Simulation summary

We ran r2SCAN meta-GGA on a neutral Sb vacancy defect (next to 4 Ga) in Ga4AlSb5 [I-4] (30-atom cell, from the pure elements) (remark: doubtful) and found that its formation energy is 3.5 eV.

We ran HSE06 hybrid DFT on a (001)-oriented film of Pt2Cu (about 11 Å thick, with Ni for the outermost Pt) and found that its E_vac − E_F is 3.8 eV.

When a neutral Sn-on-Pd antisite (12-fold site) in Pd5SnGe [P4/mmm] (28-atom cell, from the pure elements) is calculated with HSE06 hybrid DFT (remark: doubtful: it includes the strain energy of another functional's geometry), the formation energy is 1.7 eV.

When the (11-20) surface of SrMgPdAg [R3m] (9.2 Å film) is calculated with r2SCAN meta-GGA, the E_vac − E_F is 3.4 eV.

When Ba6Cu3Al2Ga19 [P1] (close pair) is calculated with r2SCAN meta-GGA, the minimum Al–Al separation is 2.670 Å.

We ran r2SCAN meta-GGA on Al on the Ga site in Rh7Ga [Fm-3m] (1 in 4) and found that its average DOS within approximately ±0.4 eV of the Fermi level is 0.973 states/eV per atom.

When Cu substituting for Pd in LaPdAl11 [C2/m] (1 in 4) is calculated with r2SCAN meta-GGA, the average DOS within approximately ±0.4 eV of the Fermi level is 0.416 states/eV per atom.

When the (001) surface of B20 NiSi [P213] (4.5 Å film) is calculated with DFT-LDA (remark: doubtful), the average DOS within approximately ±0.2 eV of the Fermi level is 0.425 states/eV per atom.

We ran r2SCAN meta-GGA on the (11-20) surface of Hf2ZrVN4 [R3m] (7.9 Å film) and found that its calculated E_gap is 0.0 eV.

We ran DFT (PBEsol) on the double perovskite La2MnNiO6(010) surface [P21/c] (8.1 Å film) and found that its ionisation energy is 4.8 eV.

We ran HSE06 hybrid DFT on the (11-20) surface of SrMgCu2Ga2 [P-3m1] (6.4 Å film) and found that its average DOS within approximately ±0.2 eV of the Fermi level is 0.469 states/eV per atom.

When the (10-11) surface of Cu6Al [R-3m] (11.2 Å film) is calculated with EAM (force field), the E_surf is 1.5 J/m².